Simulation summary

compound & symmetry & case & theory & remark & result \\
\hline
gas-phase dissociative electron attachment e⁻ + Rh(hfac)(CO)2 → Rh(hfac)(CO)⁻ + CO & - & hfac: hexafluoroacetylacetonato & ωB97M-V//ωB97X-D3(BJ) & not checked against measurements & thermodynamic energy threshold E_thr at 0 K -0.22 eV \\
W & Im-3m & Co migration by the vacancy mechanism, on W's site, paired with a vacancy of W & PBEsol on r2SCAN geometries & not checked against measurements & E_m (3D) 1.64 eV; maximum saddle-point energy of the dopant-moving jumps, with the lowest dopant–vacancy pair as zero 0.64 eV; solute–vacancy binding energy (positive = attractive) 0.21 eV \\
the gas-phase ion-pair formation e⁻ + LuH → Lu⁺ + H⁻ + e⁻ & - & - & r2SCAN-D4//ωB97X-D3(BJ) & not checked against measurements & thermodynamic energy threshold E_thr at 0 K 8.11 eV \\
α-cristobalite SiO2(101) with 4.9 single silanols per nm² & - & reaction O-WF5* + ZnEt2 → O-WEtF4* + ZnEtF (ligand swap with a co-reactant; following O-H* + WF6 → O-WF5* + HF; the grafted W is bonded to one O of the surface), 1.63 nm² cell & HSE06-D3(BJ)//r2SCAN+rVV10 & not checked against measurements & energy of adsorption before reaction, with negative values for bound states -0.77 eV; E_rxn (separated products vs. separated reactants) 0.36 eV; reaction energy from separated reactants to separated products, best site found 0.25 eV; reaction energy from separated reactants to adsorbed products, before desorption -1.18 eV; desorption energy of the gaseous product 1.54 eV \\
aluminum nitride & - & Al self-interstitial, ground-state configuration in each charge state & DD-r2SCAN & not checked against measurements & (3+/+) level relative to the valence band maximum 4.27 eV; rate of change with pressure of E_T − E_V for the (+3/+1) level 26 meV/GPa; pressure coefficient of E_C − ε(+3/+1) 18 meV/GPa \\
gaseous RhCp(C2Me2) & - & name: (2-butyne)(cyclopentadienyl)rhodium & binary-encounter-Bethe (BEB) theory on Hartree-Fock orbitals with an ωB97M-V threshold & not checked against measurements; Hartree-Fock's electronic state may differ from DFT's & total electron-impact ionization cross section at 8 eV 0.0696 Å²; total electron-impact ionization cross section at 10 eV 0.832 Å²; total electron-impact ionization cross section at 12 eV 2.16 Å²; total electron-impact ionization cross section at 15 eV 4.62 Å²; total electron-impact ionization cross section at 20 eV 9.96 Å²; total electron-impact ionization cross section at 30 eV 17.8 Å² \\
N_2O≡Si dangling bond near the Si(001)/Si4O5N2 interface & - & 1.9 Å into the amorphous Si4O5N2 from interface 1, total charge 0, reaction: Si• + H2O → Si-OH + H & r2SCAN+rVV10 & one path at one site in one model; an end point may not be fully relaxed; more than one step, with one saddle converged; not checked against measurements & energy of the transition state relative to the final state 0.56 eV \\
Σ5 (670)_1/(9-20)_2 ATGB (rotation axis [001]) in FCC Al & - & - & r²SCAN & not checked against measurements & ideal work of separation 1.64 J/m² \\
[1-10] symmetric tilt grain boundary Σ17(334) of body-centred cubic Fe & - & - & r²SCAN & r2SCAN probably overstates its magnetism & nearest-neighbour Fe–Fe distance 2.23 Å \\
ruthenium & P63/mmc & Ir replacing Ru at the 1/3⟨11-20⟩(0001) edge dislocation, b = 1/3⟨11-20⟩, ξ ∥ ⟨1-100⟩, gliding on (0001), periodic images of the defect 9.3 Å apart along the line & GGA-PBEsol & - & Ir nearest-neighbour distance at the dislocation core 2.58 Å; Loewdin partial charge of the iridium atom at the dislocation core 0.21 e; lowest-energy site to core center distance 2.3 Å; excess Voronoi cell volume at its preferred segregation site in the solute-free core 11.2 % \\
aqueous [Fe(NH2OH)(H2O)5]³⁺ & - & octahedral, sextet, ligand bound by 1 O on N, protonated at amine N; ligand, in any protonation state: hydroxylamine & ωB97M-V/SMD//B3LYP-D4 with no outer waters & - & orbital energy of the HOMO -11.829 eV; orbital energy of the possibly diffuse LUMO -2.167 eV; continuum solvation free energy ΔG_solv -1862.5 kJ mol⁻¹; dipole moment in the center-of-mass frame 2.73 D \\
shorted ferroelectric capacitor with P4mm BaTiO3(001) meeting the terminal Ir plane of IrAl(001) at both interfaces & - & 16 cation planes thick, ending in TiO2 below and BaO above, CsCl-type IrAl strained to fit the film, abrupt single-domain model, at the bottom electrode & spin-polarized r2SCAN+rVV10 on geometries relaxed without spin & the same calculation in r2SCAN+rVV10 missed its lab check; the electrode is strained by up to 6.2%; carriers spilled into the film in r2SCAN+rVV10, so barriers and fields reflect a pinned band edge, not the interface; includes any change in the interface's bonding & electron barrier with polarization pointing away from the electrode minus that with it pointing toward the electrode 0.50 eV \\
amorphous In-Ga-Zn-O (In:Ga:Zn = 10:1:1) & - & O atom (bonded to 2 In and 1 Ga; 3.25 Å from the defect) at interstitial H (charge +1; as a hydroxyl; nearest metals In at 2.5 Å, In at 2.7 Å, Zn at 2.7 Å, In at 2.9 Å and In at 3.1 Å) & r²SCAN & not checked against measurements; a learned potential made the glass; without the cell's charged background, about 0.2 eV higher per unit of positive charge; with the core hole its sign may differ & O 1s binding energy shift in the initial-state approximation, relative to the O mean in the pristine film 0.19 eV; defect-induced initial-state shift in the O 1s binding energy of the same atom 0.04 eV \\
hydroxylated (-111) surface of monoclinic HfO2 with 2.3 terminal and 2.3 bridging OH groups per nm² & - & surface O atom (bonded to 2 Hf, and to C of the adsorbate; 0.7 Å below the adsorbate-free surface's top heavy atom) beside intact adsorbed Mo(CO)6, adsorbed at an areal density of 0.76/nm² & r2SCAN on r2SCAN+rVV10 geometries & a bond of the surface opens & O Bader charge (ground state) -1.30 e; Bader charge on O in the core-hole state, including the charge of the hole -0.78 e \\
the gas-phase dissociative electron attachment e⁻ + SiCpCl → SiCp + Cl⁻ & - & - & PBE0-D3(BJ)//ωB97X-D3(BJ) & not checked against measurements & thermodynamic energy threshold E_thr at 0 K 0.94 eV \\
Mo(CH3C(CH2)(CH3)N)* on Mo(111) & - & - & optB88-vdW//rev-vdW-DF2 & the same calculation in rev-vdW-DF2 missed its lab check & reaction energy to form it from solid molybdenum and gaseous CH4, NH3 and H2 1.81 eV \\
free pair of neutral beryllium and nickel atoms & - & lowest-energy electronic solution found, head-on encounter, energy as E_CM & scalar-relativistic PBE0 & not checked against measurements & closest-approach distance at 1000 eV 0.2916 Å; closest-approach distance at 3000 eV 0.177 Å \\
clean (111) facet of Cu & - & reaction Ru(tmm)(CO)3 → Ru(tmm)(CO)2* + CO* (Ru(tmm)(CO)3 = tricarbonyl(trimethylenemethane)ruthenium) at a full inhibitor layer of 1,3-dimethylimidazol-2-ylidene (bound by IMe → C5H7N2* + ½ H2; 3.4 per nm²), less one molecule per cell,, 10 Pa gas pressure, 1.48 nm² cell & transition-state theory on r2SCAN+rVV10 & not checked against measurements; the inhibitors move aside, over an unknown barrier; with estimated vibrations & E_a(from adsorbed state, 250 °C) in the Arrhenius rate law 0.60 eV; log10 of the forward prefactor in s⁻¹ at 250 °C, with the adsorbed state as the initial state 13.0; log10 of the rate constant from the adsorbed state in s⁻¹ at 250 °C 7.3; log10 of the backward rate constant (s⁻¹) at 250 °C 7.5; log10 of the site-normalized forward reaction rate in s⁻¹ at 250 °C, treating the reaction as irreversible -1.6 \\
electron-attachment-induced cleavage of vapor-phase RhH3 into neutral RhH2 and the atomic hydrogen anion & - & - & PBE0-D3(BJ)//ωB97X-D3(BJ) & not checked against measurements & thermodynamic energy threshold E_thr at 0 K 2.15 eV \\
(111) surface of silicon with one H atop every top-layer Si atom & - & etch step (*Si)3SiH + Br2(g) → (*Si)2SiHBr + *SiBr (Br2 breaking the Si-Si back bond), 1.15 nm² supercell & r2SCAN+rVV10 & a ligand bridges two atoms, which the equation doesn't show; other bonds change too & ΔZPE of reaction (separated reactants → product) 0.02 eV \\
diamond (carbon) & - & C–H defect pair (C_i–H_i), charge 0, spin 1/2, about Cs symmetry, nucleus: C with 4 C at 1.42 to 1.61 Å, 1.42 Å from the atom with the most spin & HSE06 & - & A(¹³C) principal value (smallest in magnitude) -23.7 MHz; principal ¹³C hyperfine coupling constant of intermediate magnitude -26.0 MHz; A(¹³C) principal value (largest in magnitude) -29.2 MHz; core spin-polarisation contribution to the ¹³C Fermi contact term 3.45 MHz \\
gaseous BH2 & - & name: boron dihydride & PBE0-D3(BJ)//ωB97X-D3(BJ) & - & adiabatic ionization energy 8.43 eV \\
the gas-phase dissociation SrO → Sr + O & - & - & ωB97M-V//ωB97X-D3(BJ) & not checked against measurements & BDE at 0 K 4.01 eV \\
Si0.5Ge0.5(100)-(2×1):H (1 H per dimer atom) & - & reaction Mo(CO)6 → Mo(CO)5* + CO, 10 Pa gas pressure, 1.22 nm² cell & transition-state theory on HSE06-D3(BJ)//r2SCAN+rVV10 & r2SCAN+rVV10 missed its lab check on sticking probabilities; one random arrangement of the alloy & log10 of the net rate per site in s⁻¹ at 150 °C, ignoring competing reactions -9.0; log10 of the net rate per site in s⁻¹ at 250 °C, ignoring competing reactions -7.1; log10 of the net rate per site in s⁻¹ at 350 °C, ignoring competing reactions -5.8; log10 of the net rate per site in s⁻¹ at 450 °C, ignoring competing reactions -4.8 \\
a free-standing (100) film of 6 cation layers cut from monoclinic (P21/c) ZrO2 & - & with 1 NH3 taken up on each face per 28 Å² cell & one-shot HSE06 on r2SCAN+rVV10 orbitals and geometries & not checked against measurements; sensitive to the arrangement of H; the k-mesh can miss a band edge & energy from the valence band maximum to the vacuum level (average of both surfaces) 6.27 eV; E_vac − E_CBM averaged over both faces 1.20 eV; calculated electronic band gap (counting any surface states) 5.07 eV \\
(Ga, F) co-substituted perovskite CaTiO3 (1 Ga on Ti sites and 1 F on O sites per 8 formula units) & - & most favorable arrangement found, cell and ions relaxed, space group P1, referred to pseudo-cubic axes a ≤ b ≤ c & GGA-PBEsol & not checked against measurements; functionals disagree on how polar it is; the cell is polar, so this may be a frozen ferroelectric's response; includes local shifts around the defects & ionic polarization P_ion (nominal charges) 8.0 μC/cm2 \\
substitutional N at the O site in a-InGaZnO with In:Ga:Zn = 2:3:1 & - & O site, original bond lengths Ga–O 1.86 Å, Zn–O 2.05 Å, In–O 2.10 and 2.30 Å & HISS & a learned potential made the glass; not checked against measurements, and a related check on crystals missed; a single hole may be bound too weakly; one site in one model & (+/0) level's depth below the conduction band minimum 0.62 eV; (0/-) level's depth below the conduction band minimum 1.71 eV; (+/0) level relative to the valence band maximum 2.83 eV; (0/-) level relative to the valence band maximum 1.73 eV \\
amorphous Al2O3 surface bearing 7.2 OH groups per nm² & - & full inhibitor layer of hexamethyldisilazane (bound by SiMe3(NHSiMe3) + H* → SiC3H9* + SiC3H11N), 1.11 nm² supercell, coverage of 2.7 molecules/nm² & optB88-vdW//r2SCAN+rVV10 & r2SCAN+rVV10 missed its lab check on layers' densities and losses; one patch of a glass that a learned potential made; the slab has a lower form; this layer may not form & layer-averaged reaction energy per molecule -0.95 eV; adsorption reaction energy of the weakest-bound molecule in the layer (negative = exothermic) -0.89 eV \\
aqueous oxidation of the Si-Si bond of SiH-Si under the dimer of a nine-atom cage cut from Si(100) and capped with H (a cluster model of silicon) by peracetic acid & - & extra explicit H2O: 3, etchant: 1 mol/L, mechanism: one-step oxidation & ωB97M-V/SMD//B3LYP-D4 & this method missed its lab check & gas-phase electronic contribution to the activation free energy at 25 °C 100.3 kJ mol⁻¹; continuum solvation correction ΔΔG_solv to the free-energy barrier at 25 °C -42.3 kJ mol⁻¹; vibrational zero-point term in the activation Gibbs energy at T = 25 °C -2.4 kJ mol⁻¹; finite-temperature enthalpy correction to the Gibbs free energy barrier (without ZPVE) at 25 °C -0.2 kJ mol⁻¹; entropic contribution (−TΔS‡) to the Gibbs free energy of activation at 25 °C 57.4 kJ mol⁻¹ \\
gas-phase oxidative addition of SiH4 to Co(CO)3 to form CoH(SiH3)(CO)3 & - & - & CCSD(T)//ωB97X-D3(BJ) & the same calculation in ωB97M-V missed its lab check on transition metals' reaction enthalpies; the bond is only partly broken in the product & H(products) − H(reactants) at 298 K -76.5 kJ mol⁻¹ \\
substitutional F_O in a TiN(111)/o-Hf0.5Zr0.5O2/TiN(111) stack & - & 1.4 Å from the terminating plane of the electrode at interface 2, local bonding 2 Hf + 3 Ti, density per area 6.3×10¹³ cm⁻² & GGA-PBEsol & one site in one model; the defect moves or rebonds away from this site & electron transfer to the electrode from the defect (QTAIM/Bader), number of electrons 0.26; fluorine Bader charge -0.84 e \\
low-density a-InGaZnO4 (ρ = 4.75 g/cm³) & - & O atom (bonded to 2 Ga and 1 Zn at 1.85 to 2.04 Å), quenched, defect-free, sample ID 1 & r²SCAN & such values missed their lab check; a learned potential made the glass & C_Q(¹⁷O) 4.28 MHz; η_Q 0.43 \\